First-principles data

The H_i-H_i complex in wurtzite aluminum nitride (space group P6_3mc) was studied in PBE0, where its charge-state transition level (+2/0) referenced to the VBM equals 2.68 eV and its charge-state transition level (0/−2) referenced to the VBM equals 4.59 eV. Within DD-RSH-CAM, Cl on O's site in Pb3GeO5 (space group P21) (site 2a at 0.12 0.69 0.89) is found to have a charge-state transition level (+1/0) referenced to the VBM of 3.92 eV and a charge-state transition level (+1/0) under the CBM of 0.03 eV. Within HSE06, Al_Si in Ba3Ca2Si2N6 (space group C2/c) is found to have a charge-state transition level (0/−1) referenced to the VBM of 0.44 eV and a charge-state transition level (0/−1) under the CBM of 2.19 eV. The V_B-Mg_B complex in h-boron nitride was studied in r²SCAN (remark: Mg_B–v_B(-3) may not be converged; Mg_B–v_B(-4) may not be converged; Mg_B–v_B can rearrange into a lower defect), where its charge-state transition level (−3/−4) referenced to the VBM equals 4.79 eV. In_Ti in rutile titanium dioxide (space group P4_2/mnm) was studied in r2SCAN with HSE06 band edges (remark: further charges may be stable), where its charge-state transition level (0/−1) referenced to the VBM equals 0.07 eV and its charge-state transition level (0/−1) under the CBM equals 3.32 eV. Within DD-RSH-CAM, Li_Sr in double perovskite Sr2DyNbO6 (remark: 4f levels left out) is found to have a charge-state transition level (+1/−1) referenced to the VBM of 1.86 eV and a charge-state transition level (+1/−1) under the CBM of 4.30 eV. Within HSE06, the V_Zn-V_O complex in wurtzite zinc oxide (space group P6_3mc) is found to have a charge-state transition level (+2/+1) referenced to the VBM of 0.03 eV, a charge-state transition level (+2/+1) under the CBM of 2.50 eV, a charge-state transition level (+1/0) referenced to the VBM of 0.44 eV and a charge-state transition level (+1/0) under the CBM of 2.10 eV. Within HSE06, interstitial S in CuAlS2 (space group P-4m2) is found to have a charge-state transition level (0/−2) referenced to the VBM of 1.95 eV and a charge-state transition level (0/−2) under the CBM of 0.81 eV.